According to DFT (r2SCAN), SrLaRh₂Ga₄ [#38] has an atomic volume of 21 Å^3/atom.